First-principles data

Ag9Sb8O24 [Pm] was studied in DFT-r2SCAN, where its formation energy from the elements equals -1.1 eV per atom. Within r2SCAN+rVV10, Ga7 Hf1 Sb8 [F-43m] is found to have a formation energy from the elements of -0.1 eV per atom. Within r2SCAN+rVV10, Ga2 P1 Sb1 [Pna2<sub>1</sub>] is found to have a formation energy from the elements of -0.3 eV per atom. Within DFT-PBEsol, Ge1 Ti1 [Pnma] is found to have a formation energy from the elements of -0.7 eV per atom. Within HSE06+D3, LaTiO2N [P212121] is found to have a formation energy from the elements of -2.9 eV per atom. Ce3Ge2Si [Cmcm] was studied in DFT-r2SCAN, where its formation energy from the elements equals -0.8 eV per atom. NaCa2Mn2V3O12 [I41/acd] was studied in r2SCAN+U, where its formation energy from the elements equals -2.7 eV per atom. TaIrB [Pnma] was studied in DFT-r2SCAN, where its formation energy from the elements equals -0.7 eV per atom. Within DFT-HSE06, F9 O6 Rb5 Ti4 [P-3m1] is found to have a formation energy from the elements of -3.1 eV per atom. Ag1 B1 Cd2 S4 [I-42m] was studied in DFT-r2SCAN, where its formation energy from the elements equals -0.6 eV per atom. Within DFT-r2SCAN, B1 Pd3 [Pnma] is found to have a formation energy from the elements of -0.3 eV per atom. Within r2SCAN+rVV10, Be2 Hg1 Te3 [I-4m2] is found to have a formation energy from the elements of -0.3 eV per atom.